Calculated properties

A Sn atom occupying a Pt lattice site in Pt2 W1 (Immm) (1-in-18 replacement) was studied in r2SCAN-L, where its near-Fermi-level density of states (DOS, window half-width ≈ 0.4 eV) equals 0.562 states/eV per atom.
Within HSE12, a neutral Y-on-Zn antisite in In1 Sc1 Y1 Zn1 (F-43m) (32-atom simulation cell) is found to have a near-Fermi-level density of states (DOS, window half-width ≈ 0.4 eV) of 0.623 states/eV per atom.
Within DFT (PBEsol), an Os atom occupying a Ru lattice site (site 2 of 2) in Cu3 O6 Ru1 (R-3) (1-in-4 replacement) is found to have a near-Fermi-level density of states (DOS, window half-width ≈ 0.4 eV) of 0.638 states/eV per atom, a spin polarization near EF of 2.76 %, a total spin magnetic moment of the cell of 1.635 μB and a highest spin magnetic moment among all atomic sites of 0.653 μB.
Within DFT (r2SCAN), Mn substituting for Rh in RhCo7 (Fm-3m) (1 in 4) is found to have a near-Fermi-level density of states (DOS, window half-width ≈ 0.4 eV) of 0.729 states/eV per atom and a spin polarization near EF of -62.77 %.
Within mBEEF, a neutral Sc vacancy in O1 Sc3 (P6_322) (24-atom simulation cell) is found to have a near-Fermi-level density of states (DOS, window half-width ≈ 0.4 eV) of 1.111 states/eV per atom.
A neutral Zr vacancy (next to 3 C and 3 N) in C2 Hf3 N3 Zr2 (Cm) (30-atom simulation cell) was studied in TM, where its near-Fermi-level density of states (DOS, window half-width ≈ 0.4 eV) equals 0.212 states/eV per atom.
Within r2SCAN+D3(BJ)-ATM, a neutral S vacancy (site 5 of 5) in TaW3S5Se3 (Pm) (24-atom cell) (remark: doubtful: the average over energy may be far from the value at the Fermi level itself, and can even change the other way) is found to have a near-Fermi-level density of states (DOS, window half-width ≈ 0.4 eV) of 0.128 states/eV per atom.
A neutral Rh vacancy in Sc4RhPdGa2 (R-3m) (32-atom cell) was studied in HISS, where its near-Fermi-level density of states (DOS, window half-width ≈ 0.4 eV) equals 0.403 states/eV per atom.